Computed values

Within hybrid DFT (HSE06), an O atom (bonded to 2 Si at 1.62 Å with an angle of 122°; 6.2 Å into the amorphous SiO2 from the interface) in a stack of (100)-oriented orthorhombic Hf0.5Zr0.5O2 on amorphous SiO2 (remark: one small model of the interface; the alloy is an ordered stand-in) is found to have an intrinsic-atomic-orbital (IAO) charge of O (ground state) of -0.92 e.
Within PBE0-D3(BJ), the gas-phase reaction cyclo[C(CH3)CH2CH2CH2CH2CH] → cyclo[C(CH3)CH2CH2CH2CHCH] + H (remark: not checked against measurements) is found to have a reaction enthalpy at 298 K of 328.7 kJ/mol and a reaction entropy at 298 K and 1 bar of 122 J/(mol K).
Within DFT (PBEsol), Ruddlesden-Popper-type Sr3Ti2O7 ((001) film clamped to the lattice of SrVO3, space group Ccce, the ideal Ruddlesden-Popper cell's axes a ≤ b) (remark: not checked against measurements) is found to have a lattice constant a of 3.811 Å, a lattice constant b of 3.811 Å, a lattice constant c of 20.561 Å, a volume per formula unit of 149.27 Å³ and a mean bond angle at the anions that join octahedra of 172.1 degrees.
The reaction IMe → C5H7N2* + H* (by C-H scission, on the surface's metal atoms; IMe = 1,3-dimethylimidazol-2-ylidene) on bare TiN(100) (1.16 nm² cell, gas at 10 Pa) was studied in transition-state theory on rev-vdW-DF2//r2SCAN+rVV10 (remark: this method missed its lab check on sticking probabilities; assumes that the H is carried off), where its log10 of the net rate per site in s⁻¹, ignoring competing reactions (150 °C) equals -3.1, its log10 of the net rate per site in s⁻¹, ignoring competing reactions (250 °C) equals -1.1, its log10 of the net rate per site in s⁻¹, ignoring competing reactions (350 °C) equals -1.0 and its log10 of the net rate per site in s⁻¹, ignoring competing reactions (450 °C) equals -0.9.
Within HSE06 ΔSCF on r2SCAN+rVV10 geometries, a surface O atom (bonded to H and Si, and to Ru of the adsorbate; donating an H bond to O; 0.1 Å below the adsorbate-free surface's top heavy atom) beside the adsorbed product of the step O-H* + Ru(EtCp)(dmpd) → O-Ru(dmpd)* + EtCpH (dmpd = 2,4-dimethylpentadienyl) on SiO2(101) (α-cristobalite, single SiOH: 4.9 nm⁻²) (coverage 0.61 per nm²) (remark: its lab check passed, but had no case like this; the product may have lower forms) is found to have a core-level O 1s binding energy (from the vacuum level of the adsorbate-free surface, calibrated to one measured line) of 538.96 eV and a core-level O 1s binding-energy shift (relative to the substrate's own line) of 1.01 eV.
Within HSE06 on r2SCAN geometries, a Ga atom (bonded to 5 O; 3.30 Å from the defect) at interstitial H (charge -1; as H on metal; nearest metals Zn at 1.7 Å, Zn at 1.8 Å, In at 2.1 Å, In at 3.1 Å and In at 3.3 Å) in amorphous mixed oxide of indium, gallium and zinc in the atomic proportions 2:1:1 (remark: such values missed their lab check; a learned potential made the glass; usually not the lowest form at this charge) is found to have a quadrupole coupling C_Q of ⁷¹Ga of 17.7 MHz.
rutile GeO2 (stress-free, space group P42/mnm, the ideal rutile cell's axes a ≤ b) was studied in PBEsol on r2SCAN+rVV10 geometries (remark: not checked against measurements), where its mean Born effective charge of Ge along a equals 4.11 e, its mean Born effective charge of Ge along b equals 4.11 e, its mean Born effective charge of Ge along c equals 4.42 e, its mean Born effective charge of O along a equals -2.06 e, its mean Born effective charge of O along b equals -2.06 e and its mean Born effective charge of O along c equals -2.21 e.
gaseous MoCp2(NH2)2 (name: diamidobis(cyclopentadienyl)molybdenum) was studied in r2SCAN-D4//ωB97X-D3(BJ) (remark: not checked against measurements), where its vertical ionization energy equals 6.13 eV and its adiabatic ionization energy (the cation is rearranged) equals 5.89 eV.
One impact of a neutral 50 eV Ar atom on (2×1)-reconstructed silicon (100) surface with one chlorine atom bonded to each dimer atom (incident at 75° from the normal, on a line that passes 0.97 Å from Cl 1.9 Å above the top and 0.70 Å from Cl 1.9 Å above the top, slab at 0 K, at the moment of the greatest force on the projectile) was studied in DFT (r2SCAN) (remark: not checked against measurements; one trajectory, not a mean), where its potential energy (relative to the slab at rest and the projectile far away) equals 6.33 eV.
Within PBEsol (partly with r2SCAN force constants) + T-matrix and Boltzmann transport, fluorine in an interstitial position in 3C-carborundum (charge +1, no free-carrier scattering, 1e20 defects/cm³) (remark: the same calculation in r2SCAN missed its lab check on dopants that give free carriers; the defect's scattering is probably a little low; may not be converged in the phonon mesh; from a small supercell, whose images affect the defect strongly; rough, as an atom is too loosely held to be harmonic) is found to have a lattice thermal conductivity at 300 K (free paths limited by boundaries to 20 nm) of 32.1 W/(m K), a lattice thermal conductivity at 300 K (free paths limited by boundaries to 100 nm) of 77.7 W/(m K) and a lattice thermal conductivity at 300 K (free paths limited by boundaries to 1000 nm) of 148 W/(m K).
The reaction GeH4(g) + H* → GeH3* + H2(g) (exchange with a surface group; the molecule's H atom bonds to the surface group's H atom, and the rest of the molecule stays on the surface) at a surface Al atom on H/AlN(0001) (H on three top atoms in four, 1.00 nm² cell) was studied in transition-state theory on RPBE//r2SCAN+rVV10 (remark: not checked against measurements), where its log10 of the rate of crossing the barrier in s⁻¹ (from the gas at 1 Torr, per free site, 1100 °C) equals 0.7, its log10 of the rate of crossing the barrier in s⁻¹ (from the gas at 1 Torr, per free site, 1350 °C) equals 1.2 and its log10 of the rate of crossing the barrier in s⁻¹ (from the gas at 1 Torr, per free site, 1600 °C) equals 1.6.
Within HSE06 on r2SCAN+rVV10 geometries, a brookite TiO2 supercell of 8 formula units with 1 Ti replaced by Pb and 1 O removed (lowest arrangement found, stress-free, space group P1) (remark: not checked against measurements; the brookite cell is partly reconstructed; the brookite cell's phonons weren't tested) is found to have a calculated band gap of 3.74 eV.
An O atom (bonded to 4 In; 3.49 Å from the defect) at an O vacancy (charge +2; the missing O was bonded to 3 In and 1 Zn; nearest metals Zn at 2.3 Å, In at 2.3 Å, In at 2.4 Å, In at 2.7 Å and Zn at 3.1 Å) in amorphous In-Ga-Zn oxide (In:Ga:Zn = 10:1:1) was studied in DFT (r2SCAN) (remark: not checked against measurements; a learned potential made the glass; without the cell's charged background, about 0.2 eV higher per unit of positive charge; with the core hole its sign may differ), where its initial-state O 1s binding-energy shift (relative to its element's mean in the defect-free film) equals 0.81 eV and its initial-state O 1s binding-energy shift (relative to the same atom without the defect) equals 0.30 eV.
The reaction [C4H9S]* + MoCl5 → Cl* + [C4H9S]MoCl4 at a full inhibitor layer of butanethiol (bound by BuSH + OH* → C4H9S* + H2O; 2.7 per nm²) on a-TiO2 with an OH site density of 4.1 sites/nm² (1.46 nm² cell, gas at 10 Pa) was studied in transition-state theory on optB88-vdW//r2SCAN+rVV10 (remark: not checked against measurements; from a constrained structure, not a true saddle; one patch of a glass that a learned potential made; the adsorbed product is only the whole precursor, with a bridging ligand; the products lie above the transition state; the separated products may be too high; with estimated vibrations), where its log10 of the net rate per site in s⁻¹, ignoring competing reactions (250 °C) equals 4.1, its log10 of the net rate per site in s⁻¹, ignoring competing reactions (400 °C) equals 4.1 and its log10 of the net rate per site in s⁻¹, ignoring competing reactions (550 °C) equals 4.0.
C on Ga's site in GaAl7N8 in Cm (an ordered alloy) was studied in DD-RSH-CAM (remark: a charge may not be stable; this method missed its lab check on levels), where its emission width at 300 K (hole capture at charge 0) equals 0.83 eV.
Within r2SCAN+rVV10 on rescaled PBEsol geometries, the A step (close-packed, with a square microfacet) on the (111) surface of Ir in Fm-3m (unreconstructed, one layer high, from the vicinal (335) surface with terraces 8.6 Å wide) (remark: such dipoles came out smaller than the few measured ones) is found to have a step dipole moment per period (positive if it lowers the work function) of 0.127 D.
Within r2SCAN+rVV10, the reaction H* + H* → H2(g) (recombinative desorption) at neighbouring atoms of two dimers in one row (Si-H and Si-H) on H-covered Si0.75Ge0.25(001)-2×1 (2.41 nm² cell) (remark: this method missed its lab check on barriers; one random arrangement of the alloy) is found to have an activation barrier of 2.35 eV, a reverse barrier (from the adsorbed products) of 0.06 eV and an overall barrier (largest rise from any state to a later one, desorption included) of 2.35 eV.
Within harmonic transition-state theory on rev-vdW-DF2, CH3NHCCH2* → CH2CNHCH2* + H* on Rh(111) (remark: this method missed its lab check on barriers) is found to have a log10 of the forward rate constant in s⁻¹ (200 °C) of 7.7, a log10 of the forward rate constant in s⁻¹ (300 °C) of 8.7, a log10 of the forward rate constant in s⁻¹ (400 °C) of 9.4 and a log10 of the backward rate constant in s⁻¹ (300 °C, per site at unit coverages) of 6.8.
aqueous-phase C6H5O3⁻ (singlet; ligand, in any protonation state: maltolate) was studied in ωB97M-V/SMD//B3LYP-D4 with 12 explicit outer waters, where its mean total intrinsic atomic orbital charge on the outer waters equals -0.41 e.
N atoms randomly occupying interstitial sites in orthorhombic nickel monosilicide (NiSi) in Pnma (3.1 per 100 lattice sites) was studied in r2SCAN on PBEsol geometries (remark: a cell changed shape, which a film might not allow), where its rough share of the projected density of states at the Fermi level (on Ni) equals 81 %, its rough share of the projected density of states at the Fermi level (on Si) equals 17 % and its rough share of the projected density of states at the Fermi level (on N) equals 2 %.
Within LAK on r2SCAN+rVV10 geometries, 2H-WS2:V (P63/mmc, [V] = 3.7×10²⁰ cm⁻³, 2% of W sites) (bulk layered crystal, periodic array of neutral dopants, at the undoped r2SCAN+rVV10 lattice, no spin-orbit coupling) (remark: not checked against measurements) is found to have a shift of the valence band edge on doping (aligned at the host's cores) of 0.056 eV, a spectral weight kept by the valence band edge of 97 %, a share of the valence band edge on V of 4.8 %, a shift of the conduction band edge on doping (aligned at the host's cores) of 0.021 eV, a spectral weight kept by the conduction band edge of 99 % and a share of the conduction band edge on V of 2.1 %.
Within hybrid DFT (HSE06), an oxygen–tin divacancy in rutile tin(IV) oxide (in its lowest form at each charge) (remark: the supercell may bias an open shell's anisotropy; not checked against measurements) is found to have a slope of the formation energy with tensile biaxial strain in the (001) plane (charge -1, Fermi level at the valence band top) of -179 meV/%, a slope of the formation energy with tensile strain under uniaxial stress along [100] (charge -1, Fermi level at the valence band top, minimum over orientations) of -48 meV/% and a slope of the formation energy with tensile strain under uniaxial stress along [100] (charge -1, Fermi level at the valence band top, maximum over orientations) of -26 meV/%.
gaseous PhNHMe (name: N-methylaniline) was studied in binary-encounter-Bethe (BEB) theory on Hartree-Fock orbitals with an ωB97M-V threshold (remark: not checked against measurements), where its electron energy at the peak of the ionization cross section equals 74 eV.
Within HSE06 on r2SCAN geometries, an O atom (bonded to 2 In and 1 Ga at 1.85 to 2.16 Å) in indium gallium oxide (amorphous, 1 In per 1 Ga) (defect-free, quenched sample 4) (remark: such values missed their lab check; a learned potential made the glass) is found to have a quadrupole coupling C_Q of ¹⁷O of 5.45 MHz.